With PBEsol, we obtain for CuBSSe (No. 9) (under 16 GPa) an average electron effective mass of 0.41 mₑ.
With rev-vdW-DF2, we obtain for As8Te3 (No. 166) a cell volume per atom of 24.4 Å3/atom.